- bare monoclinic HfO2(-111), surface O atom (bonded to 3 Hf, and to W of the adsorbate; 0.8 Å below the adsorbate-free surface's top heavy atom) beside the adsorbed product of the step WF6 → WF5* + F*, coverage 0.76 per nm²: r²SCAN ΔSCF on r²SCAN+rVV10 geometries (remark: its lab check passed, but had no case like this; the product may have lower forms) E_B(O 1s) (adsorbate-free surface E_vac = 0, calibrated to one experimental line) 536.58 eV, binding energy offset of the oxygen 1s photoemission peak from the substrate's own peak 1.09 eV, initial-state part of BE(O 1s) − BE(substrate O 1s) 0.97 eV, ΔBE_final(O 1s) vs. substrate peak 0.12 eV